DFT results

When an O atom (in C2H5O; bonded to C, and to 3 Ti of the surface) of reacted EtOH (split into C2H5O (on Ti) and H (on Ti)) on bare Ti(0001) surface (0.84 nm⁻² coverage) is calculated with r²SCAN ΔSCF on r²SCAN+rVV10 geometries (remark: not checked against measurements; other products may be lower), the core-level O 1s binding-energy shift (relative to O bonded to H and C in gaseous EtOH, after adding the adsorbate-free surface's work function) is -1.87 eV, the initial-state part of the O 1s shift (relative to O bonded to H and C in gaseous EtOH, after adding the adsorbate-free surface's work function) is 2.21 eV and the final-state (screening) part of the O 1s shift (relative to O bonded to H and C in gaseous EtOH, after adding the adsorbate-free surface's work function) is -4.08 eV.